formula	symmetry	case	theory	remark	result
Rh2As	Fm-3m	r2SCAN structure	r2SCAN + SOC + Boltzmann transport with a constant relaxation time	the same calculation in r2SCAN missed its lab check on Hall coefficients for a constant mean free path	ordinary Hall coefficient R0 in the weak-field limit at 295 K (negative for electron-like carriers) 2.20 ×10⁻¹⁰ m³/C
LaPdSn	P-62m	r2SCAN structure	HSE06 + Boltzmann transport with a constant mean free path	the same calculation in r2SCAN missed its lab check; so anisotropic that a polycrystal's value can lie far from the mean	initial slope dρ_H/dB of the ordinary Hall resistivity for B ∥ a at 295 K (negative if electron-like) 5.24 ×10⁻¹⁰ m³/C; ordinary weak-field Hall coefficient at 295 K with the field along the c axis (negative for electron-like carriers) -36.8 ×10⁻¹⁰ m³/C; direction-averaged ordinary low-field Hall coefficient RH at 295 K (negative for electrons) -8.77 ×10⁻¹⁰ m³/C
Ga7Co2Mg3	C2/c	r2SCAN cell and atomic positions, with b > c > a	LAK + Boltzmann transport with a constant mean free path	the same calculation in r2SCAN missed its lab check; so anisotropic that a polycrystal's value can lie far from the mean	direction-averaged ordinary low-field Hall coefficient RH at 295 K (negative for electrons) 1.52 ×10⁻¹⁰ m³/C
Ni2BaGe2	I4/mmm	geometry optimized at the r²SCAN level	r2SCAN + Boltzmann transport with a constant mean free path	this method missed its lab check; so anisotropic that a polycrystal's value can lie far from the mean	initial slope dρ_H/dB of the ordinary Hall resistivity for B ∥ a at 295 K (negative if electron-like) 2.03 ×10⁻¹⁰ m³/C; ordinary weak-field Hall coefficient at 295 K with the field along the c axis (negative for electron-like carriers) 0.030 ×10⁻¹⁰ m³/C; direction-averaged ordinary low-field Hall coefficient RH at 295 K (negative for electrons) 1.36 ×10⁻¹⁰ m³/C